Calculated properties

compound  symmetry  functional  result
CrRh  Pmma, no. 51  HSE  cell volume per atom 12.3 Å³ per atom
VTe2  R3m  r2SCAN+rVV10  lowest zone-center optical phonon frequency (negative if imaginary) 92.79 cm-1